Task: estimate the HSE06 result for ordered Mg₀.₂₅Cd₀.₂₅Zn₀.₅S (space group I-42m, #121).
Answer: E_form -1.03 eV atom⁻¹

Task: estimate the r2SCAN result for the (100) surface of Al₂GaIn₃N₆ (space group C2, #5) (t_film = 5.0 Å).
Answer: calculated Eg^dir 0.984 eV

Task: estimate the PBEsol result for Lu on the La site in CuNiLa₂Ge₂ (space group P-6m2, #187) (1-in-8 replacement).
Answer: electronic density of states near the Fermi level (within about 0.4 eV) 0.719 states/eV per atom

Q: What does r2SCAN+rVV10 give for a neutral Br antisite on the S site in LuSBr (space group Pmmn, #59) (24-atom supercell, elemental reference states)?
A: The energy of formation is 1.72 eV.

Q: What does r2SCAN give for GaNiIr₂Ti₃Si₂ (space group Amm2, #38)?
A: The aggregate shear-wave velocity VS is 3.064 km/s and the θD from elastic constants is 422.8 K.

Q: What does HSE06 give for the (100) surface of Cr₂ScYO₈ (space group I-4m2, #119) (t_film = 3.5 Å)?
A: The ionization potential is 6.34 eV.

Task: estimate the PBEsol result for Hf on the Nb site in AuRhNb₆ (space group Pm-3, #200) (1-in-24 replacement).
Answer: substitution energy -0.29 eV

Q: What does HSE06+D3(BJ) give for an ultrathin sheet of GdTe₃ (gadolinium tritelluride) (space group Cmcm, #63) (2-layer) (remark: doubtful: this k-mesh is coarse for a metal)?
A: The E_vac − EF is 5.07 eV.

Task: estimate the PET-MAD-S 1.6 (machine-learned potential) result for Mo₅Nb₂Ta (space group I4/mmm, #139).
Answer: volume 16.5 Å3/atom

In experiments on undoped MnO (Fm-3m), the band gap is 3.7 eV.
Q: What does HSE06 give for Ag on the Mn site in MnO (manganese(II) oxide) (space group R-3m, #166) (-3.6% (0001) epitaxial strain, dopant fraction 1/14)?
A: The calculated largest energy gap near the Fermi level is 1.676 eV, the calculated energy gap between occupied and unoccupied states is 0.000 eV, the net spin magnetisation per cell is 4 Bohr magnetons and the maximum local spin moment is 4.509 Bohr magnetons.

Task: estimate the HSE06 result for Ge substituting for Sn in Au2AgIn2Sn (space group P-4m2) (1 in 4).
Answer: substitution energy 0.49 eV

Task: estimate the r2SCAN result for a neutral Co-on-Al antisite (next to 6 Al and 4 Co) in ScCo4Al8 (space group I4/mmm) (26-atom cell).
Answer: electronic density of states near the Fermi level (within about 0.4 eV) 0.737 states/eV per atom

Task: estimate the optPBE-vdW result for the (001) surface of MgRh4Ge6 (space group I-42m) (9.0 Å film) (remark: doubtful: it includes the strain energy of another functional's geometry).
Answer: surface energy per unit area 1.25 J/m2

Q: What does HSE06 give for In on the vanadium site in VY₂O₅ (space group C2/c, #15) (1-in-4 replacement)?
A: The a is 15.20 Å, the b lattice parameter is 6.894 Å, the unit-cell edge length c is 10.37 Å, the mean dopant–neighbour distance over the 4 closest atoms is 2.020 Å and the relative variation of the volume per atom is 2.385 %.

Task: estimate the r2SCAN result for the (100) surface of MgB₂S₄ (space group I4/m, #87) (t_film = 13.5 Å).
Answer: surface energy per unit area 0.35 J/m2

Q: What does WC give for a neutral Si vacancy (site 8 of 9) in Sn4GeSi9 (space group Cm) (42-atom cell) (remark: doubtful: a label or description may not fit the structure that was computed)?
A: The electronic density of states near the Fermi level (within about 0.4 eV) is 0.176 states/eV per atom.

Q: What does HSE06 give for the (101) surface of Sn₄PtIr (space group P4/mmm, #123) (t_film = 11.1 Å)?
A: The E_vac − EF is 4.32 eV.

Q: What does HSE06 give for a neutral Zr interstitial in InZr₄N (space group P2/m, #10) (24-atom supercell) (remark: doubtful: the average over energy may be far from the value at the Fermi level itself, and can even change the other way)?
A: The electronic density of states near the Fermi level (within about 0.4 eV) is 0.554 states/eV per atom.

Q: What does PBEsol give for the (100) surface of Mo₇W₅ (space group C2/m, #12) (t_film = 13.3 Å)?
A: The surface energy per unit area is 3.32 J/m2.

Task: estimate the HSEsol result for a neutral Sb antisite on the As site (site 2 of 3) in AlIn₅As₃Sb₃ (space group P3m1, #156) (36-atom supercell).
Answer: calculated energy gap between occupied and unoccupied states 0.000 eV

Q: What does OFR2 give for Ba substituting for Sr in SrMg11Pt (space group C2/m) (1 in 4)?
A: The electronic density of states near the Fermi level (within about 0.4 eV) is 0.496 states/eV per atom.

Q: What does HISS give for AgCsTeCl₆ (space group P312, #149) (remark: doubtful)?
A: The hole effective mass mh* harmonically averaged over directions is 4.268 m_e.

Q: What does PBEsol give for the (100) surface of Cu₅Pd₂Rh (space group I4/mmm, #139) (t_film = 7.6 Å)?
A: The surface energy per unit area is 1.91 J/m2.

Task: estimate the PBEsol result for a neutral Zr antisite on the In site in InZr₄SiC₂ (space group P-6m2, #187) (32-atom supercell).
Answer: electronic density of states near the Fermi level (within about 0.4 eV) 0.432 states/eV per atom